When TiNbSi (P-62m, No. 189) is calculated with HISS+SOC, the computed band gap Eg is 0.00 eV.
We ran HSE06 on Ca3ZnTa4N4O8 (P-42m, No. 111) and found that its computed band gap Eg is 2.36 eV.
When the (11-20) facet of Mn2SnF6 (P-31m, No. 162) (5.5 Å slab) is calculated with HSE03, the computed band gap Eg is 4.38 eV.
We ran PBEsol on a slab model of the (110) surface of Zr2TiCu (t ≈ 11 Å, outermost Cu atoms replaced with Mn) and found that its computed band gap Eg is 0.00 eV.